Within rev-vdW-DF2, Ge2BiSbSe5 in R3m (+0.5% biaxial strain in the (0001) plane) is found to have a lattice constant a of 4.034 angstrom, a lattice parameter c of 50.59 angstrom, a ρ_calc of 6.085 g/cc, a nearest-neighbor distance averaged over all atoms of 2.773 angstrom, a min. Sb–1NN distance of 2.835 angstrom and a d_max from Sb to its first coordination shell of 2.968 angstrom.